Compound  Case  Method  Result
H-covered Si(001)-2×1  reaction SiHCl3(g) + H* → SiHCl2* + HCl(g) (exchange with a surface group; the two bonds swap partners) at a surface Ge atom next to Si, surface cell area 2.36 nm²  r²SCAN+rVV10  R(Si-Ge) in the transition-state geometry, new bond 2.79 Å; R(Cl-H) in the transition-state geometry, new bond 1.88 Å; TS bond length of the Si–Cl bond that is cleaved 2.84 Å; TS bond length of the Ge–H bond that is cleaved 1.83 Å; lower bound on the imaginary frequency of the transition state 546 cm⁻¹
clean Ge(001)-2×1  reaction SiHCl3(g) → SiCl3* + H* (dissociative adsorption) at neighbouring atoms of two dimers in one row (bare Ge and bare Ge), 2.56 nm² cell  r²SCAN+rVV10  R(Si-Ge) in the transition-state geometry, new bond 2.67 Å; R(H-Ge) in the transition-state geometry, new bond 1.96 Å; TS bond length of the Si–H bond that is cleaved 1.61 Å; lower bound on the imaginary frequency of the transition state 55 cm⁻¹